DFT results

crystal, symmetry, system, method, remark, substitution energy [eV]
Ga3Pt4Y2Zn, "C222, #21", "substitutional In impurity at the Ga site (In_Ga) (8-fold site), substitution level 1/9", AM05, doubtful: it includes the strain energy of another functional's geometry, 0.46